{"compound": "BiMg2O2(AsO4)", "space_group": "Cmcm", "method": "DD-r2SCANH with spin-orbit coupling", "computed band gap Eg [eV]": 5.77}
{"compound": "CoC2N4H2", "space_group": "Pnnm, #58", "method": "r2SCAN+rVV10", "average electron effective mass [m_0]": 2.52}
{"compound": "Zn2Ta2O7", "space_group": "C2/m", "method": "r2SCAN+rVV10", "energy separation to the next conduction band at the CBM [eV]": 1.20, "minimum splitting between the top two valence bands near the VBM [eV]": 0.19, "smallest principal effective mass of holes [m_0]": 2.25, "mh* along the heaviest direction [m_0]": 6.99, "abs(Ev↑ − Ev↓) [eV]": 0.00, "splitting between the top two valence bands at the VBM [eV]": 0.59}
{"compound": "Sr3Ga3TaSi2O14", "space_group": "P321", "system": "(11-20) surface", "method": "r2SCAN", "remark": "may be polar", "surface energy per unit area [J m-2]": 1.48}